{"compound": "CH3 on aluminum-terminated D0₂₃-structured ZrAl3(110)", "method": "detailed balance with unit sticking on RPBE//rev-vdW-DF2", "remark": "the same calculation in rev-vdW-DF2 missed its lab check on binding energies", "log10 of the desorption rate constant in s⁻¹ (200 °C)": -3.0, "log10 of the desorption rate constant in s⁻¹ (300 °C)": 0.2, "log10 of the desorption rate constant in s⁻¹ (400 °C)": 2.4}
{"compound": "Al(C2H5)2(EtCp) adsorbed on Al/Ru-terminated RuAl(110)", "method": "detailed balance with unit sticking on rev-vdW-DF2", "remark": "this method missed its lab check on binding energies; an adsorbate's ring lies on the surface, and has nearly left its metal", "log10 of the desorption rate constant in s⁻¹ (200 °C)": -14.2, "log10 of the desorption rate constant in s⁻¹ (300 °C)": -7.9, "log10 of the desorption rate constant in s⁻¹ (400 °C)": -3.5}